Pt [Fm-3m, No. 225], Br interstitial, most favorable position, Br 4-fold coordinated by Pt by r²SCAN (remark: run without spin, though r2SCAN would give the crystal moments) => lowest of the three local vibrational mode energies of Br (host atoms fixed) 36 meV, ħω_2 of Br in the frozen host (ω_1 ≤ ω_2 ≤ ω_3) 36 meV, highest vibrational mode energy ħω of Br (host atoms fixed) 36 meV
Ru2Al3 [I4/mmm], interstitial Br, most stable site, Br next to 2 Al and 4 Ru, host Al displaced off the lattice sites by r²SCAN => lowest of the three local vibrational mode energies of Br (host atoms fixed) 31 meV, ħω_2 of Br in the frozen host (ω_1 ≤ ω_2 ≤ ω_3) 33 meV, highest vibrational mode energy ħω of Br (host atoms fixed) 35 meV
Ni3Al [Pm-3m, No. 221], Br interstitial, preferred site, Br with 6 neighboring Ni, host Ni displaced from regular lattice positions by r²SCAN (remark: run without spin, though r2SCAN would give the crystal moments) => lowest of the three local vibrational mode energies of Br (host atoms fixed) 33 meV, ħω_2 of Br in the frozen host (ω_1 ≤ ω_2 ≤ ω_3) 33 meV, highest vibrational mode energy ħω of Br (host atoms fixed) 37 meV
Co [Fm-3m, No. 225], Br_i diffusion, ferromagnetic, on the way Br takes a site of Co and pushes that atom out, at the highest saddle for diffusion in three dimensions, Br next to 12 Co, host Co displaced off the lattice sites by RPBE => lowest of the three local vibrational mode energies of Br (host atoms fixed) 13 meV, ħω_2 of Br in the frozen host (ω_1 ≤ ω_2 ≤ ω_3) 15 meV, highest vibrational mode energy ħω of Br (host atoms fixed) 20 meV